We ran RPBE on the CrMn$_4$Si$_2$(001) surface in P4/nmm (slab: large) and found that its DFT-RPBE adsorption energy E$_{ads}$ of C is 2.05 eV, its DFT-RPBE adsorption energy E$_{ads}$ of O is -0.31 eV and its DFT-RPBE ΔΔE_ads(C − O) is 2.36 eV.

We ran RPBE on the Ba$_5$Bi$_3$(0001) surface in P6$_3$/mcm (remark: relaxed again to a volume 8% larger than its try's) and found that its DFT-RPBE adsorption energy E$_{ads}$ of C is 4.13 eV.

When the HfNi$_6$InGa$_6$(11$\bar{2}$0) surface in R$\bar{3}$m is calculated with RPBE (remark: relaxed again to a volume 8% larger than its try's), the DFT-RPBE adsorption energy E$_{ads}$ of C is 2.51 eV.

We ran RPBE on the Pd$_8$InB(0001) surface in P$\bar{3}$m1 (slab: large) and found that its DFT-RPBE adsorption energy E$_{ads}$ of C is 4.03 eV, its adsorption energy of CH$_3$ calculated with the RPBE functional is 1.01 eV and its difference in adsorption energy (C minus CH$_3$) calculated with the RPBE functional is 3.02 eV.

We ran RPBE on the (001) surface of Ni6RhZn3Ga2 in P1 and found that its DFT-RPBE adsorption energy E$_{ads}$ of C is 2.65 eV.

We ran RPBE on the Pd$_{13}$Be$_{11}$Ga$_2$(010) surface in Immm and found that its DFT-RPBE adsorption energy E$_{ads}$ of C is 4.53 eV, its adsorption energy of CH$_3$ calculated with the RPBE functional is 0.90 eV and its difference in adsorption energy (C minus CH$_3$) calculated with the RPBE functional is 3.63 eV.

When the Li$_8$TaO$_6$(001) surface in P$\bar{1}$ is calculated with RPBE, the DFT-RPBE adsorption energy E$_{ads}$ of C is 5.00 eV.

We ran RPBE on Th$_3$AsSe$_2$ in Immm (remark: +2.86 eV on another face) and found that its DFT-RPBE adsorption energy E$_{ads}$ of C is 1.14 eV.

We ran RPBE on IrIn$_{15}$Sb$_{16}$ in I$\bar{4}$m2 (remark: relaxed again to a volume 9% larger than its try's) and found that its DFT-RPBE adsorption energy E$_{ads}$ of C is 2.60 eV.

When the zirconium nitride(10$\bar{1}$0) surface in P6$_3$/mmc is calculated with RPBE, the DFT-RPBE adsorption energy E$_{ads}$ of C is 3.33 eV.

We ran RPBE on the Ca$_6$NiCu$_5$As$_6$(11$\bar{2}$2) surface in P$\bar{6}$2m and found that its DFT-RPBE adsorption energy E$_{ads}$ of C is 3.22 eV.

When YRh$_2$As in Pnma is calculated with RPBE, the DFT-RPBE adsorption energy E$_{ads}$ of C is 2.22 eV.